DFT results

1. Cu2Ni in Cmcm: r²SCAN imaginary dielectric function ε_2 (interband only) at 3 eV 11, imaginary dielectric function ε_2 (interband only) at 5 eV 4.5